Simulation summary

Cs3V4O8(TeO3)2Cl (space group Pnnm) was studied in r2SCAN+U shifted to the HSE06 gap, where its refractive index along the a axis at 589 nm equals 1.89, its index of refraction for b-polarized light (589 nm) equals 1.91 and its index of refraction for c-polarized light (589 nm) equals 1.98.
AgBi3Se5 (space group #12) was studied in r2SCAN+rVV10 shifted to the HSE06 gap, where its n at 589 nm along the indicatrix axis 28° from the crystallographic c axis equals 5.24, its refractive index at 589 nm in a direction 32° from the a axis equals 5.66 and its index of refraction for b-polarized light (589 nm) equals 6.17.
SrBeZr2N4 (space group #63) was studied in r2SCAN shifted to the HSE06 gap, where its refractive index along the a axis at 589 nm equals 3.22, its index of refraction for b-polarized light (589 nm) equals 2.91 and its index of refraction for c-polarized light (589 nm) equals 2.89.
C7H8Cl2O4 (space group #5) was studied in r2SCAN+rVV10 shifted to the HSE06 gap, where its index of refraction at 589 nm for light polarized perpendicular to the ab-plane equals 1.54, its refractive index along the a axis at 589 nm equals 1.61 and its index of refraction for b-polarized light (589 nm) equals 1.76.
Within r2SCAN+rVV10 shifted to the HSE06 gap, Cd4ZnTe5 (space group #160) is found to have a refractive index at 589 nm (E ⊥ c) of 2.98 and an index of refraction for c-polarized light (589 nm) of 3.02.
PbFCl-type ZrOS was studied in r2SCAN shifted to the HSE06 gap, where its refractive index at 589 nm (E ⊥ c) equals 3.23 and its index of refraction for c-polarized light (589 nm) equals 3.13.
Within r2SCAN+U shifted to the HSE06 gap, Sr3NiInO6 (space group #14) is found to have a refractive index at 589 nm in a direction 40° from the a axis of 2.10, an index of refraction for b-polarized light (589 nm) of 2.10 and a n at 589 nm along the indicatrix axis 44° from the crystallographic c axis of 2.24.
Within r2SCAN+rVV10 shifted to the HSE06 gap, YAgCl4 (space group #10) is found to have a refractive index at 589 nm in a direction 16° from the a axis of 1.80, an index of refraction for b-polarized light (589 nm) of 1.87 and a n at 589 nm along the indicatrix axis 11° from the crystallographic c axis of 1.87.